DFT results

Nb14WPt [Cmmm] | r2SCAN meta-GGA | 4d orbital population per Nb atom (occupied states): 4.2 | normalized first moment of the occupied Nb 4d projected density of states about E_F: -1.78 eV | 5d orbital population per W atom (occupied states): 5.0 | normalized first moment of the occupied W 5d projected density of states about E_F: -1.98 eV | 5d orbital population per Pt atom (occupied states): 8.7 | normalized first moment of the occupied Pt 5d projected density of states about E_F: -4.32 eV
La2CuGa10 [I4/mmm] | r2SCAN meta-GGA | 5d orbital population per La atom (occupied states): 2.1 | normalized first moment of the occupied La 5d projected density of states about E_F: -3.01 eV | 4f orbital population per La atom (occupied states): 0.2 | normalized first moment of the occupied La 4f projected density of states about E_F: -1.54 eV | 3d orbital population per Cu atom (occupied states): 9.7 | normalized first moment of the occupied Cu 3d projected density of states about E_F: -3.97 eV
Sr4Pt3Ge [Pmm2] | r2SCAN meta-GGA | 5d orbital population per Pt atom (occupied states): 9.4 | normalized first moment of the occupied Pt 5d projected density of states about E_F: -2.70 eV | 4s orbital population per Ge atom (occupied states): 1.7 | normalized first moment of the occupied Ge 4s projected density of states about E_F: -8.44 eV | 4p orbital population per Ge atom (occupied states): 3.6 | normalized first moment of the occupied Ge 4p projected density of states about E_F: -2.21 eV
FePt9Sn2 [P4/mmm] | r2SCAN meta-GGA | 5p orbital population per Sn atom (occupied states): 2.5 | normalized first moment of the occupied Sn 5p projected density of states about E_F: -5.39 eV
SnTeSe3 [P63mc] | r²SCAN+rVV10 | 4p orbital population per Se atom (occupied states): 4.4 | normalized first moment of the occupied Se 4p projected density of states about E_F: -3.22 eV
Sc6RuPd [I4/mmm] | r2SCAN meta-GGA | 3d orbital population per Sc atom (occupied states): 1.8 | normalized first moment of the occupied Sc 3d projected density of states about E_F: -1.31 eV | 4d orbital population per Ru atom (occupied states): 7.6 | normalized first moment of the occupied Ru 4d projected density of states about E_F: -2.09 eV | 4d orbital population per Pd atom (occupied states): 9.3 | normalized first moment of the occupied Pd 4d projected density of states about E_F: -3.92 eV
LaMn2Si [R3m] | r2SCAN meta-GGA | 5d orbital population per La atom (occupied states): 2.3 | normalized first moment of the occupied La 5d projected density of states about E_F: -2.04 eV | 4f orbital population per La atom (occupied states): 0.1 | normalized first moment of the occupied La 4f projected density of states about E_F: -1.74 eV | 3d orbital population per Mn atom (occupied states): 5.6 | normalized first moment of the occupied Mn 3d projected density of states about E_F: -3.61 eV
TaCoNiGa [F-43m] | r2SCAN meta-GGA | 5d orbital population per Ta atom (occupied states): 4.1 | normalized first moment of the occupied Ta 5d projected density of states about E_F: -3.45 eV | 3d orbital population per Co atom (occupied states): 7.8 | normalized first moment of the occupied Co 3d projected density of states about E_F: -2.75 eV | 3d orbital population per Ni atom (occupied states): 8.8 | normalized first moment of the occupied Ni 3d projected density of states about E_F: -2.69 eV
beta-K2CO3 | r2SCAN meta-GGA | 3p orbital population per K atom (occupied states): 6.0 | mean energy of the filled potassium 3p states measured from the valence band edge: -12.29 eV | 2p orbital population per C atom (occupied states): 1.4 | mean energy of the filled carbon 2p states measured from the valence band edge: -5.72 eV | 2p orbital population per O atom (occupied states): 4.9 | mean energy of the filled oxygen 2p states measured from the valence band edge: -2.82 eV
La8Co3Rh [Cm] | r2SCAN meta-GGA | 5d orbital population per La atom (occupied states): 2.2 | normalized first moment of the occupied La 5d projected density of states about E_F: -1.68 eV | 4f orbital population per La atom (occupied states): 0.2 | normalized first moment of the occupied La 4f projected density of states about E_F: -1.64 eV | 3d orbital population per Co atom (occupied states): 7.9 | normalized first moment of the occupied Co 3d projected density of states about E_F: -1.96 eV
RbEu(SO4)2 [C2/c] | r2SCAN meta-GGA | 4p orbital population per Rb atom (occupied states): 6.0 | mean energy of the filled rubidium 4p states measured from the valence band edge: -7.74 eV | 5d orbital population per Eu atom (occupied states): 1.1 | mean energy of the filled europium 5d states measured from the valence band edge: -3.91 eV | 4f orbital population per Eu atom (occupied states): 6.2 | mean energy of the filled europium 4f states measured from the valence band edge: -0.89 eV
C8H7Br2NO [P21/c] | r²SCAN+rVV10 | 2p orbital population per N atom (occupied states): 4.0 | mean energy of the filled nitrogen 2p states measured from the valence band edge: -5.95 eV | 4p orbital population per Br atom (occupied states): 5.0 | mean energy of the filled bromine 4p states measured from the valence band edge: -3.21 eV
LaSbOSe2 [P4/nmm] | r²SCAN+rVV10 | 5d orbital population per La atom (occupied states): 1.3 | normalized first moment of the occupied La 5d projected density of states about E_F: -3.48 eV | 4f orbital population per La atom (occupied states): 0.2 | normalized first moment of the occupied La 4f projected density of states about E_F: -2.61 eV | 5s orbital population per Sb atom (occupied states): 1.9 | normalized first moment of the occupied Sb 5s projected density of states about E_F: -9.06 eV
Ag2SbTe3 [Immm] | r²SCAN+rVV10 | 4d orbital population per Ag atom (occupied states): 9.8 | normalized first moment of the occupied Ag 4d projected density of states about E_F: -4.31 eV | 5s orbital population per Sb atom (occupied states): 1.8 | normalized first moment of the occupied Sb 5s projected density of states about E_F: -9.23 eV | 5p orbital population per Sb atom (occupied states): 2.8 | 5s orbital population per Te atom (occupied states): 1.9
UH2Br2 [C2/m] | r²SCAN+rVV10 | 6d orbital population per U atom (occupied states): 2.4 | 5f orbital population per U atom (occupied states): 2.9 | mean energy of the filled uranium 5f states measured from the valence band edge: -0.96 eV | 1s orbital population per H atom (occupied states): 0.9 | mean energy of the filled hydrogen 1s states measured from the valence band edge: -4.04 eV | 4p orbital population per Br atom (occupied states): 5.1
PdPt7Bi2Sb2 [I4/mmm] | r2SCAN meta-GGA | 6p orbital population per Bi atom (occupied states): 3.0 | normalized first moment of the occupied Bi 6p projected density of states about E_F: -3.55 eV | 5s orbital population per Sb atom (occupied states): 1.7 | normalized first moment of the occupied Sb 5s projected density of states about E_F: -9.95 eV | 5p orbital population per Sb atom (occupied states): 3.1 | normalized first moment of the occupied Sb 5p projected density of states about E_F: -4.11 eV
Cu2MnGaSe4 [I-4] | r2SCAN meta-GGA | 4p orbital population per Ga atom (occupied states): 1.7 | 4p orbital population per Se atom (occupied states): 4.8 | normalized first moment of the occupied Se 4p projected density of states about E_F: -3.32 eV
BaSr3Zn4 [P4/mmm] | r2SCAN meta-GGA | 5p orbital population per Ba atom (occupied states): 6.0 | normalized first moment of the occupied Ba 5p projected density of states about E_F: -13.88 eV | 3d orbital population per Zn atom (occupied states): 10 | normalized first moment of the occupied Zn 3d projected density of states about E_F: -7.19 eV
Ti5VPt2 [P-4m2] | r2SCAN meta-GGA | 3d orbital population per Ti atom (occupied states): 3.0 | normalized first moment of the occupied Ti 3d projected density of states about E_F: -1.46 eV | 3d orbital population per V atom (occupied states): 3.9 | normalized first moment of the occupied V 3d projected density of states about E_F: -1.42 eV | 5d orbital population per Pt atom (occupied states): 8.8 | normalized first moment of the occupied Pt 5d projected density of states about E_F: -4.23 eV
Y3CSb [Cmmm] | r2SCAN meta-GGA | 4d orbital population per Y atom (occupied states): 2.0 | 2p orbital population per C atom (occupied states): 3.3 | normalized first moment of the occupied C 2p projected density of states about E_F: -2.51 eV | 5s orbital population per Sb atom (occupied states): 1.5 | normalized first moment of the occupied Sb 5s projected density of states about E_F: -9.98 eV | 5p orbital population per Sb atom (occupied states): 3.8
RbBeCrTe3 [Cmcm] | r²SCAN+rVV10 | 5p orbital population per Te atom (occupied states): 4.5 | normalized first moment of the occupied Te 5p projected density of states about E_F: -2.54 eV
TlAl3(BO3)4 [R32] | r2SCAN meta-GGA | 2p orbital population per B atom (occupied states): 1.0 | mean energy of the filled boron 2p states measured from the valence band edge: -4.76 eV | 2p orbital population per O atom (occupied states): 5.0 | mean energy of the filled oxygen 2p states measured from the valence band edge: -3.00 eV
LaCu2ScO2Se2 [P4mm] | r2SCAN meta-GGA | 3d orbital population per Sc atom (occupied states): 1.2 | mean energy of the filled scandium 3d states measured from the valence band edge: -4.53 eV | 2p orbital population per O atom (occupied states): 4.8 | mean energy of the filled oxygen 2p states measured from the valence band edge: -4.34 eV | 4p orbital population per Se atom (occupied states): 4.8 | mean energy of the filled selenium 4p states measured from the valence band edge: -3.68 eV
MgIn4GeSe8 [R3m] | r²SCAN+rVV10 | 4p orbital population per Se atom (occupied states): 4.6 | normalized first moment of the occupied Se 4p projected density of states about E_F: -2.99 eV
Tl2GeAs2Te6 [P-3] | r²SCAN+rVV10 | 6s orbital population per Tl atom (occupied states): 1.9 | normalized first moment of the occupied Tl 6s projected density of states about E_F: -5.01 eV | 6p orbital population per Tl atom (occupied states): 1.2 | normalized first moment of the occupied Tl 6p projected density of states about E_F: -3.94 eV | 4s orbital population per Ge atom (occupied states): 1.5 | normalized first moment of the occupied Ge 4s projected density of states about E_F: -8.97 eV
C7H6O3S [P2_1/c] | r²SCAN+rVV10 | 3p orbital population per S atom (occupied states): 3.7 | mean energy of the filled sulfur 3p states measured from the valence band edge: -3.63 eV
RuPdAl2 [P4/mmm] | r2SCAN meta-GGA | 4d orbital population per Ru atom (occupied states): 7.7 | normalized first moment of the occupied Ru 4d projected density of states about E_F: -2.51 eV | 4d orbital population per Pd atom (occupied states): 9.3 | normalized first moment of the occupied Pd 4d projected density of states about E_F: -4.03 eV | 3p orbital population per Al atom (occupied states): 2.0 | normalized first moment of the occupied Al 3p projected density of states about E_F: -4.22 eV
Y2Cu2B2CN [P4mm] | r2SCAN meta-GGA | 4d orbital population per Y atom (occupied states): 1.7 | normalized first moment of the occupied Y 4d projected density of states about E_F: -3.40 eV | 3d orbital population per Cu atom (occupied states): 9.6 | normalized first moment of the occupied Cu 3d projected density of states about E_F: -3.71 eV | 2p orbital population per B atom (occupied states): 2.4 | normalized first moment of the occupied B 2p projected density of states about E_F: -4.36 eV
BaZnF6 [R-3m] | r2SCAN meta-GGA | 5p orbital population per Ba atom (occupied states): 6.0 | mean energy of the filled barium 5p states measured from the valence band edge: -8.42 eV | 3d orbital population per Zn atom (occupied states): 9.5 | mean energy of the filled zinc 3d states measured from the valence band edge: -5.73 eV | 2p orbital population per F atom (occupied states): 5.6 | mean energy of the filled fluorine 2p states measured from the valence band edge: -1.55 eV
Sr3InAs3 [Cmce] | r²SCAN+rVV10 | 5s orbital population per In atom (occupied states): 1.1 | mean energy of the filled indium 5s states measured from the valence band edge: -6.25 eV | 5p orbital population per In atom (occupied states): 2.0 | 4s orbital population per As atom (occupied states): 1.7 | mean energy of the filled arsenic 4s states measured from the valence band edge: -9.73 eV | 4p orbital population per As atom (occupied states): 4.5
Cs2Gd7SiCl18 [R-3] | r²SCAN+rVV10 | 5p orbital population per Cs atom (occupied states): 6.0 | mean energy of the filled cesium 5p states measured from the valence band edge: -9.79 eV | 5d orbital population per Gd atom (occupied states): 1.5 | mean energy of the filled gadolinium 5d states measured from the valence band edge: -4.96 eV | 4f orbital population per Gd atom (occupied states): 7.1 | mean energy of the filled gadolinium 4f states measured from the valence band edge: -6.55 eV
Sr2CuAu4Ge3 [P-4m2] | r2SCAN meta-GGA | 3d orbital population per Cu atom (occupied states): 9.8 | normalized first moment of the occupied Cu 3d projected density of states about E_F: -2.42 eV | 5d orbital population per Au atom (occupied states): 9.6 | normalized first moment of the occupied Au 5d projected density of states about E_F: -5.11 eV | 4s orbital population per Ge atom (occupied states): 1.7 | normalized first moment of the occupied Ge 4s projected density of states about E_F: -8.69 eV